Formula	Symmetry	System	Functional	Remark	Result	lab value
Ir2GaB	Cmcm	-	PET-OMat-S (machine-learned potential)	-	lowest optical phonon at the zone centre (negative if imaginary) 56.57 cm⁻¹	-
iron monoboride (FeB)	Pnma	spins up-down-up-down	HSE	-	theoretical band gap 0.00 eV	FeB (Pnma): band gap 0 eV (a metal, no gap)
ordered Ga0.5Al0.5P0.5As0.5	P3m1	+3% biaxial strain in the (0001) plane, other dimensions held	BEEF-vdW	-	theoretical smallest direct gap 0.680 eV	-
CaLaGaPb	Amm2	-	PET-OMat-S (machine-learned potential)	-	lowest optical phonon at the zone centre (negative if imaginary) 59.84 cm⁻¹	-
cobalt monoboride (CoB)	Pnma	+1.5% shear strain between [100] and [010]	r²SCAN	-	energy relative to the unstrained cell 0.931 meV/atom; shear stress 2.647 GPa	-
Ba3Co2O6	I4/mmm	-	PBE+U	-	lattice constant a 4.036 Å; lattice constant c 21.35 Å	-
Nb2Pt7	C2/m	-	PET-OMat-S (machine-learned potential)	without LO-TO splitting	top optical phonon 286 cm⁻¹	-
Sc4InAl2N7	R-3m	at 1.5 GPa	HSE	-	theoretical band gap 1.80 eV	-
ordered Ga0.2Al0.8As0.2Sb0.8	Imm2	-	revTPSS	doubtful: it includes the strain energy of another functional's geometry	energy of formation -0.13 eV per atom	-
C10H12O8	P-1	-	HSE06+D3(BJ)	doubtful: the cell isn't fully relaxed	theoretical smallest direct gap 4.645 eV; hole mass (harmonic mean over directions) 5.712 m_e	-
Pd2Ir3Ni2	R3m	-	r²SCAN	-	density of states within about 0.2 eV of the Fermi level 1.205 states/eV per atom	-
RuAl2	Fddd	+3.6% uniaxial strain along [010], other dimensions held	TPSS	doubtful: the gap is so narrow that the bands may be crossed or inverted	theoretical smallest direct gap 1.194 eV	-
Ta4N5	I4/m	-	r²SCAN	-	volume 11.2 Å³ per atom	-
alpha-quartz silica	P3221	+1.2% shear strain between [11-20] and [0001]	HLE17	-	onset of strong absorption (10 per μm) 8.913 eV; reflectance at 589 nm 3.633 %; refractive index at 589 nm 1.471; extinction coefficient at 589 nm 0.000; refractive index at 193 nm 1.573; extinction coefficient at 193 nm 0.000	unstrained SiO2 (α-quartz, P3121): refractive index 1.5442 (at 589.2 nm)
molybdenum oxydibromide (MoOBr2)	C2/m	-	r2SCAN+rVV10	-	volume 21.4 Å³ per atom	-
Nb3Ru4Pt	I4/mmm	-	DFT-LDA	doubtful: it includes the strain energy of another functional's geometry	energy of formation -0.19 eV per atom	-
Li2MgCdF6	P4/mmm	-	r2SCAN+D3(BJ)	-	mean electron mass 0.60 electron masses	-
Ta2Ni3	P4/nmm	+0.5% biaxial strain in the (001) plane	r²SCAN	-	strain normal to the (001) plane -0.422 %	-
C2As2F12N2Te4	P21/c	at 0.5 GPa	HSE06+D3	-	longest distance from N to its first shell of neighbours 1.153 Å; change in volume -3.584 %	-
Ba2InGaO5	Cm	-	DFT-LDA	-	hole mass (harmonic mean over directions) 3.284 m_e	-
SrCuO2	Cmcm	at 10 GPa	GGA-PBEsol	-	density of states within about 0.2 eV of the Fermi level 0.165 states/eV per atom	-
MoCo5	Cmmm	-	MACE-MPA-0 (machine-learned potential)	-	energy of formation 0.05 eV per atom	-
SnAu2H8	P-1	+0.8% uniaxial strain along [100]	r2SCAN+D3(BJ)	-	energy relative to the unstrained cell 0.002 meV/atom; uniaxial stress, positive in tension 0.243 GPa	-
VMn2GaO6	R3	-1.6% biaxial strain in the (0001) plane	MACE-MPA-0 (machine-learned potential)	-	energy relative to the unstrained cell 5.255 meV/atom; mean in-plane stress, positive in tension -4.957 GPa	-
scandium phosphide (ScP)	P-6m2	+3% uniaxial strain along [11-20]	WC	-	density of states within about 0.2 eV of the Fermi level 0.184 states/eV per atom; mean Fermi velocity 3.959 10⁵ m/s	-
Sc2PdSi2	C2/m	+2.4% uniaxial strain along [001]	GGA-PBEsol	doubtful: the average over energy may be far from the value at the Fermi level itself, and can even change the other way	density of states within about 0.2 eV of the Fermi level 0.720 states/eV per atom	-
NbWMo4	Cmmm	-	GGA-PBEsol	-	density of states within about 0.2 eV of the Fermi level 0.502 states/eV per atom; shear modulus (Hill average) 121.3 GPa; Young's modulus (Hill average) 316.8 GPa; Poisson's ratio (Hill average) 0.306; longitudinal speed of sound in a polycrystal 6.100 km/s; transverse speed of sound in a polycrystal 3.227 km/s	-
ZrTaSe4	C2/m	-	rev-vdW-DF2	-	volume 23.3 Å³ per atom	-
Nb2RuPd3Si4	P-4m2	at 15 GPa	GGA-PBEsol	-	reflectance at 589 nm 55.81 %; refractive index at 589 nm 3.946; extinction coefficient at 589 nm 3.355; refractive index at 193 nm 1.955; extinction coefficient at 193 nm 2.140	-
Cu3As2O8	P-1	-	r2SCAN+rVV10	not the ground state; doubtful: it includes the strain energy of another functional's geometry	energy of formation -1.10 eV per atom	Cu3As2O8 (P21/c): formation enthalpy -1522.6 kJ/mol (298 K)
oxygen (O)	Cmme	-	rVV10	doubtful: it relaxed to a cell whose proportions differ from the given one's by over 8%	volume 11.9 Å³ per atom	-
LaRhH6	R-3m	-	GGA-PBEsol	-	bulk modulus 72 GPa	-